Calculated properties

According to GGA-PBEsol, rhombohedral Sc$_{3}$In$_{3}$TiSe$_{8}$ in R$\bar{3}$m, no. 166 has an energy of formation of -1.17 eV/atom.